CH3NC(CH3)(O)NCH3(ads) → CH3NC(CH3)O(ads) + CH3N(ads) on Cu(111) / optB88-vdW//rev-vdW-DF2 (remark: the same calculation in rev-vdW-DF2 missed its lab check) / forward barrier E_a,fwd, referenced to the adsorbed reactant: 0.30 eV
4H-SiC(0001):H (1 H per top Si), etch step (*C)3Si• + COF2(g) → (*C)3SiF + COF(g) (the dangling bond taking F from COF2), 0.98 nm² cell / r2SCAN+rVV10 (remark: on the hexagonally stacked one of this polytype's two terraces) / highest occupied energy level of the slab relative to vacuum after the reaction step and removal of any gaseous product: -6.31 eV / E_LUMO − E_vac of the slab (after the step, any gaseous product desorbed): -3.49 eV / change in supercell dipole along the outward surface normal, from the pre-reaction surface to the post-reaction surface free of gaseous products: -0.10 e Å
β-Ga2O3 [C2/m], Zn on Ga's site next to interstitial Li, charge +1, spin 1/2, on the Ga site with 4 O at a mean 1.84 Å, about C1 symmetry, nucleus: O with 3 Ga at 1.88 to 2.03 Å, 2.31 Å from the atom with the most spin / HSE06 / p contribution to the site's PAW-sphere spin magnetisation: 0.282 electrons
Ir(EtCp)(CO)2 + CH3 → Ir(cyclo[C(CH2CH2)CHCHCHCH])(CO)2 + CH4 (gas-phase abstraction) / transition-state theory with Eckart tunneling on PBE0-D3(BJ)//ωB97X-D3(BJ) (remark: not checked against measurements) / log₁₀ of the rate coefficient in cm³ molecule⁻¹ s⁻¹ at 100 °C in the high-pressure limit: -18.4 / log₁₀ of the rate coefficient in cm³ molecule⁻¹ s⁻¹ at 200 °C in the high-pressure limit: -17.6 / log₁₀ of the rate coefficient in cm³ molecule⁻¹ s⁻¹ at 300 °C in the high-pressure limit: -16.9 / log₁₀ of the rate coefficient in cm³ molecule⁻¹ s⁻¹ at 400 °C in the high-pressure limit: -16.4
CH3 adsorbate on RhSi(011) in the MnP structure type (axis setting b < a < c), Si-terminated and precovered with 8.8 Cl atoms per nm², 1.58 nm² cell / rev-vdW-DF2 / nearest surface Si distance from adsorbate C: 1.88 angstrom / length of the C–H bond in the adsorbed state: 1.10 angstrom
HfO2 layer on the (001) surface of silicon, Si atom (bonded to 1 O at 1.64 Å and 3 Si at 2.33 to 2.42 Å; bonded to the added O; 0.7 Å into the Si from the interface) at a Si dangling bond (backed by three Si) with added OH (charge 0; 0.5 Å into the amorphous HfO2 from the interface) in a stack / r2SCAN ΔSCF on HSE06 geometries (remark: atoms' shifts narrowly missed their lab check; one small model of the interface; the frozen core made Si's shifts 12% too large in test molecules) / Si 2p binding energy shift with respect to the same atom without the defect: 0.58 eV
amorphous Hf2Si2O5N2, reaction Hf-O + NH3 → Hf-NH2 + H-O of one molecule with one Hf-O bond, at one 2.24 Å bond picked for a low transition state, with the attacked Hf bonded to 6 O, and the leaving O to 1 Si and 2 Hf at angles of 98° and 142° to the bond / PBE0-D3(BJ) on r2SCAN+rVV10 geometries (remark: barely checked against measurements; a learned potential made the glass; other bonds change too; probably about 0.2 eV too low, to judge by coupled cluster on molecules; the search is unsure in glasses with a metal; includes a lasting rearrangement of the glass) / saddle-point energy (isolated molecule + pristine glass taken as zero): -0.31 eV
TaN [No. 187], free-standing (11-20) slab, 2.94 nm thick,, 20 atomic layers, 300 K, current along [1-100] / RPBE on rescaled r2SCAN geometries (remark: not checked against measurements) / Sharvin conductance per width G_Sh/W at a Fermi-level offset of -0.2 eV: 4.91 G₀/nm / Sharvin conductance per width G_Sh/W at a Fermi-level offset of -0.1 eV: 3.78 G₀/nm / Sharvin conductance per width G_Sh/W at a Fermi-level offset of +0.1 eV: 2.56 G₀/nm / Sharvin conductance per width G_Sh/W at a Fermi-level offset of +0.2 eV: 3.91 G₀/nm
slab of GaN(0001) passivated with NH2 on ¾ of its uppermost Ga atoms and NH3 on the remaining ¼, after one-for-one replacement of NH2 by Br to a coverage of 5.7 Br/nm², 1.05 nm² cell / rev-vdW-DF2//r2SCAN+rVV10 (remark: a rebuilt layer, which a real surface needn't reach; the polar slab has an unscreened field) / surface-modification-induced change in vacuum level relative to the electrostatic potential at the slab center: 1.70 eV
O-site Cl dopant in low-density a-InGaZnO4 (5.53 g/cc), at an O site originally bonded to Zn at 2.07 Å, In at 2.09 Å, In at 2.15 Å, Zn at 2.17 Å / HSE06 (remark: a learned potential made the glass; not checked against measurements; one site in one model; includes a lasting rearrangement of the glass) / Fermi level, counted upwards from the conduction band minimum, at which the ion takes two electrons and parts into a neutral O vacancy and a distant ion (charge +1): 0.36 eV
amorphous In-Ga-Zn oxide (In:Ga:Zn = 1:3:6), O atom (neighbours Zn at 1.92 Å (which has 4 O), Zn at 1.94 Å (5 O), Zn at 1.97 Å (5 O), Zn at 2.01 Å (5 O)), defect-free, quenched sample 5, 1 eV broadening, energy scale calibrated to ZnO's measured peak / r2SCAN with a full core hole (remark: not checked against measurements; a learned potential made the glass) / maximum cross-section σ_max of the 1st of 2 O K-edge absorption peaks: 1.01 Mb / O K-edge absorption cross section at the 2nd of 2 peaks: 0.62 Mb
Ru(0001) with no preadsorbed species, band of the up-and-down vibration of H bonded to three Ru (one mode per cell) at the reacting site after the step NH2* → NH* + H* (earlier: NH2 is adsorbed alone), 1.0 nm² cell / rev-vdW-DF2 (remark: not checked against measurements; the product may have lower forms) / out-of-plane IR intensity per cell: 0.2 km/mol
Si, (Si_{i} + Bi_{Si}) complex, net spin 1 μB at charge +2 and 0 μB at charge +1, in a metastable form at charge +1 / r2SCAN (remark: one charge is never the lowest (negative U); it has rearranged away from the named sites; the pair isn't bound at some charges; such values missed their lab check) / Franck–Condon shift d_FC in charge state +2, from the geometry of charge state +1: 0.26 eV / S (q = +2, from the q = +1 geometry): 15 / effective mode energy in charge state +2, one-dimensional +2/+1 configuration coordinate: 17 meV / Franck–Condon shift d_FC in charge state +1, from the geometry of charge state +2: 0.17 eV / S (q = +1, from the q = +2 geometry): 12 / effective mode energy in charge state +1, one-dimensional +2/+1 configuration coordinate: 14 meV
amorphous Ga-Zn oxide (Ga:Zn = 1:2), Zn atom (bonded to 5 O; 3.25 Å from the defect) at interstitial H (charge -1; as a hydroxyl; nearest metals Zn at 2.4 Å, Zn at 2.4 Å, Ga at 2.5 Å, Zn at 2.9 Å and Zn at 3.1 Å) / r2SCAN (remark: such values missed their lab check; a learned potential made the glass; metals trap two of the electrons, and in HSE06 such forms are almost never as stable as charge +1; includes a lasting rearrangement of the glass) / ⁶⁷Zn quadrupolar coupling constant C_Q: -11.2 MHz / quadrupolar asymmetry parameter η_Q: 0.37
Nb4N3 [No. 139], Cl_{i} center, most stable site, Cl next to 6 Nb and 12 N, Cl taken from HCl with release of H2 / RPBE on rescaled r2SCAN geometries (remark: not checked against measurements) / solution energy without ZPE correction: 4.00 eV / solution energy with zero-point vibrational energy (ZPVE) evaluated at the r2SCAN level: 4.00 eV
HfZrO4 [Pc], Al on Zr's site next to N on O's site, polar orthorhombic phase, Hf and Zr in alternate (001) planes, charge -1, spin 1/2, on the O site with 1 Hf and 2 Zr at a mean 2.11 Å, about C1 symmetry, nucleus: Al with 5 O at 1.92 to 2.06 Å and 1 N at 1.97 Å, part of the defect, 1.97 Å from the atom with the most spin / r2SCAN on HSE06 geometries (remark: the isotropic part lacks core polarization) / a_iso(²⁷Al): -37.9 MHz / axial part b of the aluminum-27 hyperfine interaction (A∥ = A_iso + 2b): 0.78 MHz
pre-reactive complex for gas-phase ligand exchange between Hf(CH3O)(CH3)3 and Al(CH3)3 to form Hf(CH3)4 and Al(CH3O)(CH3)2, singlet / PW6B95-D3(BJ)//ωB97X-D3(BJ) (remark: not checked against measurements) / H − H(separated reactants) at 298 K: -84.4 kJ mol⁻¹
SiH4* → SiH3* + H* on I-precovered, Si-terminated tetragonal MoSi2(112) (6.5 I/nm²), 1.24 nm² cell / harmonic transition-state theory on r2SCAN+rVV10//rev-vdW-DF2 (remark: the same calculation in rev-vdW-DF2 missed its lab check on clean surfaces' barriers; the layer has a lower arrangement that the search missed; the surface itself rearranges) / log10 of the reactive sticking coefficient at 300 °C, neglecting site blocking by the layer: -11.7
cubic In2O3, (Mo_{In} + Al_{In}) complex, charge +2, spin 1/2, on the In site with 6 O at a mean 2.18 Å and the In site with 6 O at a mean 2.19 Å, about C1 symmetry, nucleus: In with 6 O at 2.15 to 2.42 Å, 3.43 Å from the atom with the most spin / HSE06 / ¹¹⁵In nuclear quadrupole coupling constant: 217 MHz / electric field gradient asymmetry parameter: 0.36 / spin-up minus spin-down electron count in the atom's Voronoi cell: 0.002 electrons / s-projected spin magnetization within the atom's PAW sphere: 0.002 electrons / p contribution to the site's PAW-sphere spin magnetisation: 0.001 electrons
CH2CH2I adsorbed on Mo(110) precovered with 1.1 PhMe per nm², 1.75 nm² cell / RPBE//rev-vdW-DF2 (remark: the same calculation in rev-vdW-DF2 missed its lab check on clean surfaces; an adsorbed state may be short-lived) / E_f [CH4(g)/HI(g)/H2(g) reference]: 2.04 eV
β-ZrF4 (100) facet, reaction Zr* + en(g) → Zr(en)* (en = ethylenediamine) at a top Zr atom (originally bonded to 6 F), 1.54 nm² cell / ωB97M-V//r2SCAN+rVV10 (remark: not checked against measurements) / reaction energy of ligand uptake: -2.79 eV
non-polar orthorhombic (Pbcn) HfO2 with Sc on 6.25% of the cation sites and H on 3.12% of the anion sites, stress-free, one quasi-random Hf30Sc2O62H2 cell / HSE06 on r2SCAN+rVV10 geometries (remark: not checked against measurements) / energy above the polar orthorhombic phase (Pca2_1): 12.1 meV per formula unit
monoclinic HfO2 [No. 14], (Li_{i} + Sr_{Hf}) complex, net spin 0 μB at charge +1 and 1 μB at charge 0 / DD-r2SCAN (remark: one charge is never the lowest (negative U); from an extrapolated curve; such values missed their lab check) / Franck–Condon shift d_FC in charge state +1, from the geometry of charge state 0: 2.75 eV
Zr2Al2O7 in the amorphous state, reaction Zr-O + H2 → Zr-H + H-O of one molecule with one Zr-O bond, at one 2 Å bond picked for a low product, with the attacked Zr bonded to 6 O, and the leaving O to 3 Zr at angles of 103° and 126° to the bond / r2SCAN+rVV10 (remark: a learned potential made the glass; the attacked bond doesn't fully break) / theoretical HOMO–LUMO gap of the transition-state cell at Γ: 4.29 eV / theoretical Γ-point band gap of the product supercell: 4.13 eV
decomposition of surface-bound Zn(C2H5)2Cl to surface-bound Zn(C2H5)2 and chlorine adatom on W(110) / rev-vdW-DF2 (remark: this method puts whole depositions too far uphill; a bond is so stretched that an adsorbate may be little more than its pieces) / Δ_rE for separately adsorbed species: -1.68 eV
cubic BAs [No. 216], (Si_{B} + As_{B}) complex, in its lowest form at each charge / r2SCAN (remark: the pair may not be bound; not checked against measurements) / (0/+) charge transition level above the VBM: 1.07 eV / pressure coefficient of ε(+1/0) − E_V: -13 meV/GPa / shift per unit pressure of the (+1/0) trap depth measured from the conduction band edge, E_C − E_T: 6 meV/GPa
alpha-Al2O3, (O_{i} + Y_{Al}) complex, charge -1, spin 1/2, about C1 symmetry, nucleus: Al with 7 O at 1.85 to 2.13 Å, 2.0 Å from the atom with the most spin / PBEsol on HSE06 geometries (remark: this charge is never the stable one) / quadrupole coupling constant C_Q(²⁷Al): 2.75 MHz / spin-up minus spin-down electron count in the atom's Voronoi cell: -0.004 electrons
a-InZnO (In:Zn = 1:1), O atom (neighbours Zn at 1.99 Å (which has 4 O), Zn at 2.01 Å (3 O), In at 2.10 Å (4 O), Zn at 2.32 Å (4 O); 2.94 Å from the defect) at interstitial H (charge -1; as H on metal; nearest metals Zn at 1.6 Å, In at 2.0 Å, In at 2.7 Å, Zn at 2.7 Å and Zn at 2.8 Å) / LAK on r2SCAN geometries (remark: such values missed their lab check; a learned potential made the glass; usually not the lowest form at this charge; includes a lasting rearrangement of the glass) / ¹⁷O quadrupole coupling constant (C_Q): 3.57 MHz / quadrupolar asymmetry parameter η_Q: 0.33
wurtzite GaN alloyed with Ca and Si at 16.7% and 16.7% of the cation sites, respectively, (0001) film at 0% biaxial strain, one quasi-random Ga32Ca8Si8N48 cell / r2SCAN+rVV10 (remark: not checked against measurements) / stiffened longitudinal acoustic velocity along c: 7.62 km/s
protonolysis reaction Nb(NH2)2F3(g) + NH3(g) → Nb(NH2)3F2(g) + HF(g) / PW6B95-D3(BJ)//ωB97X-D3(BJ) (remark: the same calculation in ωB97M-V missed its lab check on transition metals' reaction enthalpies) / ΔH_rxn at 298 K: 85.8 kJ mol⁻¹
dimerized Ge(100)-(2×1) with one terminal Ge-Cl bond per dimer atom, etch step (*Ge)2GeCl2 + HF(g) → (*Ge)GeCl2F + *GeH (HF breaking the Ge-Ge back bond; once the site has reacted with 1 Cl2), 1.28 nm² cell / transition-state theory on r2SCAN+rVV10 (remark: this method missed its lab check on barriers; includes the strain of a crowded layer) / log10 of the reaction rate per free site in s⁻¹ from the gas phase at 1 Torr and 25 °C: -7.1 / log10 of the reaction rate per free site in s⁻¹ from the gas phase at 1 Torr and 250 °C: -2.3 / log10 of the reaction rate per free site in s⁻¹ from the gas phase at 1 Torr and 600 °C: 0.3 / common logarithm of the rate coefficient in s⁻¹ for crossing the barrier from the adsorbed state at 25 °C: -3.2 / common logarithm of the rate coefficient in s⁻¹ for crossing the barrier from the adsorbed state at 250 °C: 4.1 / common logarithm of the rate coefficient in s⁻¹ for crossing the barrier from the adsorbed state at 600 °C: 8.1
polar orthorhombic (Pca21) HfO2 with Gd on 12.5% of the cation sites and compensating vacancies on 3.12% of the O sites, (111) film at 0% biaxial strain, one quasi-random Hf28Gd4O62 cell, single domain, axis 1 the long one and 3 along the polarization as counted from fluorite / r2SCAN (remark: not checked against measurements) / elastic stiffness constant C11: 328 GPa / elastic stiffness constant C22: 377 GPa / elastic stiffness constant C33: 381 GPa / elastic stiffness constant C23: 130 GPa / elastic stiffness constant C13: 108 GPa / elastic stiffness constant C12: 137 GPa